Compound  Symmetry  Case  Theory  Remark  Result  experiment
cobalt(II) pyrovanadate (010)  C2/m  8.5 Å thick layer  PBEsol  -  specific surface energy 0.49 J/m²  -
ordered Sc₂Hf₁.₅Zr₁.₅Co₂  P1̄  -  r²SCAN  -  ΔHf -0.16 eV/atom  -
lead hafnium oxide (010)  P2₁/m  5.1 Å thick layer  HSE06  -  avg. NN distance rNN 2.057 Å; slab thickness d between the centres of the outermost atoms 4.189 Å; minimum interatomic distance 1.946 Å  -
Bi₂Sb₄SeTe₈  C2/m  free-standing 2D crystal, 1 ML  HSEsol  -  theoretical electronic band gap 1.00 eV  -
Co₂Cu₆Ni₂PdPt₅  P1  -  PET-OMat-S (machine-learned potential)  -  bulk modulus B0 179 GPa  -
Li2HfBr6  P-31m  sheet, 2 layers  HSE06+D3  -  cleavage energy 0.15 J/m²  -
La2WN4  Fddd  -  PBEsol  -  bulk modulus B0 121 GPa  -
dimagnesium silicate  Cmc2₁  -  r²SCANh  -  theoretical width of the largest electronic gap close to EF 6.674 eV; theoretical occupied-unoccupied gap 6.674 eV  Mg2SiO4 (forsterite, Pnma): band gap = 8.8 eV
AuCaCu₄  F4̄3m  neutral point defect Ca_Au, 24-atom host supercell, chemical potentials taken from the elemental phases  vdW-DF-cx  doubtful: it includes the strain energy of another functional's geometry  ΔEf 0.68 eV  -
Zn3SeTe2  Pmm2  As substituting for Te (site 2 of 3), 1 in 8  HSE06  doubtful: it includes the strain energy of another functional's geometry  substitution energy E_sub 1.68 eV  -
NiTi₂ (100)  I4/mmm  13.4 Å thick layer  HSE06  -  theoretical electronic band gap 0.00 eV  -
CaCu₂O₃  Pmmn  -  r²SCAN  -  ΔHf -1.56 eV/atom  -
Fe₂MgSc₃ (110)  P4/mmm  4.4 Å thick layer  PBEsol  -  specific surface energy 1.37 J/m²  -
O₄TiW  Pnc2  -  PBEsol+DMFT  -  largest lasting magnetic moment of any d shell in the paramagnetic regime 0.163 Bohr magnetons; largest instantaneous d-shell moment m_inst 1.243 Bohr magnetons; quasiparticle mass enhancement 1/Z 1.103  -
O₅PRu₂  I4₁/amd  -  PBEsol+DMFT  -  largest lasting magnetic moment of any d shell in the paramagnetic regime 0.062 Bohr magnetons; largest instantaneous d-shell moment m_inst 1.101 Bohr magnetons; quasiparticle mass enhancement 1/Z 1.255  -
PtS₇Sn₃Te  R3m  point defect Cr_Pt, 1 of 4 replaced  DD-r²SCANH  -  net spin magnetisation per cell 2 Bohr magnetons; maximum spin magnetic moment on a single atom 2.941 Bohr magnetons  -
ordered In₀.₂Al₀.₈Sb (100)  I4̄  19.7 Å thick layer  TASK  -  ionization potential (IP) 4.79 eV  -
SeTi₃  I4̄  -  PBEsol  -  volume per atom 15.8 Å^3/atom  -
CaNi₂O₅ (100)  Pmmn  7.2 Å thick layer  r²SCAN  -  ionization potential (IP) 5.18 eV  -
ilmenite nickel titanium trioxide  R3̄  point defect Sc_Ni, 1 of 8 replaced  DD-PBE0  not the ground state  theoretical width of the largest electronic gap close to EF 2.428 eV; theoretical occupied-unoccupied gap 0.000 eV; net spin magnetisation per cell 13 Bohr magnetons; maximum spin magnetic moment on a single atom 1.635 Bohr magnetons  -
NbRu₃  P6₃/mmc  -  HSEsol  -  theoretical electronic band gap 0.00 eV  NbRu3 (phase not stated): band gap = 0 eV (a metal, no gap)
Fe2Co3Pd3  P3m1  Li substituting for Pd (next to 6 Co and 6 Pd), 16.7% Li  PBEsol+DMFT  -  largest lasting magnetic moment of any d shell in the paramagnetic regime 2.446 Bohr magnetons; largest instantaneous d-shell moment m_inst 2.731 Bohr magnetons  -
ordered Hf₀.₂Zr₀.₇Ti₀.₁Zn  I4mm  -  PBEsol  -  N(E) within ~0.4 eV of EF 0.534 states/eV per atom; polycrystalline shear modulus in the Voigt-Reuss-Hill approximation 51.82 GPa; Hill Young's modulus EH 136.0 GPa; mixing energy relative to HfZr₄Zn₅ and HfTi₄Zn₅ in the P4/mmm structure 4.854 meV per atom; Poisson's ratio (Voigt–Reuss–Hill average) 0.312; longitudinal sound velocity vl (polycrystalline) 4.849 km/s  -
BaBiO₆Rh  P312  neutral point defect V_O, simulation box of 27 atoms  PBEsol  doubtful  theoretical width of the largest electronic gap close to EF 0.219 eV  -